Calculated properties

Task: estimate the PBEsol result for HfO2 (hafnium oxide) (space group Pca2_1, no. 29) (ε_[010] = -3%, uniaxial).
Answer: computed energy gap 4.29 eV
When unstrained HfO2 (monoclinic, P21/c) is measured, the band gap is 5.7 eV.

Q: What does r²SCAN give for Zn2Hg2CdTe5 (space group R3m, no. 160)?
A: The hole effective mass mh* harmonically averaged over directions is 0.108 m_0.